First-principles data

SiH2(OH)-AsH2 (solvent: water), unreacted, with the bond to be attacked shown as a dash by ωB97M-V/SMD//B3LYP-D4 -> Wiberg bond index of the Si–As bond to the leaving group 0.99, IAO charge on the central Si atom 0.97 e, IAO partial charge of the leaving arsenic atom -0.09 e, E_HOMO -9.138 eV, lowest unoccupied MO energy (orbital may be spatially diffuse) 1.042 eV